Computed values

[r2SCAN+rVV10] MFM capacitor at V = 0 (film: Pca21 ZrO2 (111), both electrodes: Ru (0001)), 6 cation planes thick, hcp Ru strained to fit the film, abrupt single-domain model, polarization counted from cubic fluorite, with 1/2 F added for each outermost cation at its top interface, polarized away from the top interface, planes counted from the interface that the polarization points away from (remark: not checked against measurements): cation–anion polar displacement along the film normal in cation plane 1 = 0.40 angstrom, cation–anion polar displacement along the film normal in cation plane 2 = 0.17 angstrom, cation–anion polar displacement along the film normal in cation plane 3 = 0.18 angstrom, cation–anion polar displacement along the film normal in cation plane 4 = 0.18 angstrom, cation–anion polar displacement along the film normal in cation plane 5 = 0.18 angstrom, cation–anion polar displacement along the film normal in cation plane 6 = 0.23 angstrom
[ωB97M-V/C-PCM//B3LYP-D4] the aqueous cleavage of the Ge-O bond of Ge(SiH3)3-OH (a cluster model of SiGe) by H2O2 (keeping its O-O bond), 3 further explicit waters, etchant at 1 mol/L, direct path with no adduct (remark: this method missed its lab check): activation free energy at 25 °C (largest rise from the reactants or any earlier minimum) = 107.3 kJ mol⁻¹, lg(k/s⁻¹) per bond from Eyring theory at 25 °C and c(etchant) = 1 mol/L = -6.0